First-principles data

Formula & Symmetry & Method & Remark & Highest-frequency Γ mode without LO–TO splitting [cm^-1] \\
\hline
rhombohedral Al$_3$B$_2$N$_3$As$_2$ & R3m, no. 160 & PET-MAD-S 1.6 (machine-learned potential) & without LO-TO splitting & 971 \\
rhombohedral CdHg$_3$Zn$_3$Te$_7$ & R3m, no. 160 & Stillinger-Weber (force field) & without LO-TO splitting & 268 \\
trigonal NbWOs$_6$ & P$\bar{3}$m1, no. 164 & PET-OMat-S (machine-learned potential) & without LO-TO splitting & 214 \\
Ti2Cu2GeSiSb2 & P-4m2 & DFT (PBEsol) & without LO-TO splitting & 298 \\